Simulation summary

Q: What does r2SCAN give for MgLi₂Si (P6₃mc)?
A: The net magnetic moment μ is 0.00 μ_B/atom.

Q: What does r2SCAN give for Na₂SiN₂ (Ibam)?
A: The net magnetic moment μ is 0.00 μ_B/atom.

Task: estimate the r2SCAN result for Al₂IrZr₃Hf₃ (P-62m).
Answer: net magnetic moment μ 0.00 μ_B/atom

Task: estimate the r2SCAN result for CsI3 (Pnma).
Answer: net magnetic moment μ 0.00 μ_B/atom

Task: estimate the r2SCAN+rVV10 result for ZrGe (zirconium monogermanide) (Fm-3m).
Answer: net magnetic moment μ 0.00 μ_B/atom

Q: What does r2SCAN give for Sr10V6O25 (P-6)?
A: The net magnetic moment μ is 0.00 μ_B/atom.

Task: estimate the HSE06 result for PbBiO₂I (lead bismuth oxyiodide) (Cmmm).
Answer: net magnetic moment μ 0.00 μ_B/atom

Q: What does r2SCAN give for TlUVO6 (P21/c)?
A: The net magnetic moment μ is 0.00 μ_B/atom.